[HSE06 hybrid DFT] ordered TaAs0.75P0.25 (space group No. 5) (remark: doubtful: it includes the strain energy of another functional's geometry): alloy formation enthalpy from the I41md parent compounds TaAs and TaP = 12.26 meV per atom